Q: What does r2SCAN+rVV10 give for InP (111)A covered by rhombohedral Ga2O3 (0001), lattice match 2?
A: The work of separation is 1.62 J/m², the shortest distance across is 1.55 Å and the interface dipole is -2.40 eV.

Task: estimate the r2SCAN+rVV10 result for Ca4As2O (001) covered by K2O (110), lattice match 2.
Answer: work of separation 0.991 J/m², shortest distance across 2.12 Å and interface dipole -2.76 eV

Q: What does r2SCAN+rVV10 give for hexagonal CdSe (0001)A covered by NiTiO3 (0001)?
A: The work of separation is 0.958 J/m², the shortest distance across is 2.39 Å and the interface dipole is -0.846 eV.

Q: What does r2SCAN+rVV10 give for InN (11-20) covered by ZnSe (110)?
A: The work of separation is 0.840 J/m², the shortest distance across is 1.94 Å and the interface dipole is 0.649 eV.

Q: What does r2SCAN+rVV10 give for Fm-3m CaO(100) on P42/ncm AuI(001)?
A: The work of separation is 0.311 J/m², the shortest distance across is 3.05 Å and the interface dipole is -0.350 eV.

Q: What does r2SCAN+rVV10 give for Ta5Ge3 (211) covered by bcc W (110)?
A: The work of separation is 4.80 J/m², the shortest distance across is 2.45 Å and the contact potential is 0.517 eV.

Task: estimate the r2SCAN+rVV10 result for Fm-3m AgCl(100) on Imma MgB7(010).
Answer: work of separation 1.85 J/m², shortest distance across 1.90 Å and interface dipole 0.800 eV

Q: What does r2SCAN+rVV10 give for Fm-3m Al(111) on Pnma BaBr2(001) (remark: this method failed a lab check: work of separation)?
A: The work of separation is 0.371 J/m².

Task: estimate the r2SCAN+rVV10 result for HfMo2 (100) covered by Sr (0001).
Answer: work of separation 2.11 J/m², shortest distance across 3.21 Å and contact potential -0.998 eV

Task: estimate the r2SCAN+rVV10 result for Fm-3m CaS(100) on Pmc21 InGaN2(100) [wurtzite (11-20)].
Answer: work of separation 1.96 J/m², shortest distance across 2.37 Å and interface dipole -0.875 eV

Q: What does r2SCAN+rVV10 give for NiSi2 (111) covered by CoSi2 (111)?
A: The work of separation is 3.47 J/m², the shortest distance across is 2.23 Å and the contact potential is 0.541 eV.

Task: estimate the r2SCAN+rVV10 result for Fm-3m Au(100) on Cmcm VB(010), fit 3.
Answer: work of separation 4.58 J/m², shortest distance across 2.53 Å and contact potential 1.13 eV